MgZnO2 (Pmc21) with 6.25% of the Zn sites occupied by Ce (1.3×10²¹ cm⁻³), ordered alloy, neutral dopants in a periodic supercell, undoped r2SCAN lattice parameters, without SOC
functional: LAK on r2SCAN geometries
remark: not checked against measurements
mean energy of the majority-spin Ce d level in the conduction band above the valence band edge: 6.31 eV
bottom of the majority-spin cerium d band within the conduction band above the valence-band edge: 6.17 eV
upper edge of the majority-spin Ce d band in the conduction band, above the VBM: 6.70 eV
majority-channel occupation of the conduction-band Ce d level: 0.0 %
Ce character of the majority spin Ce d-derived conduction-band level: 53 %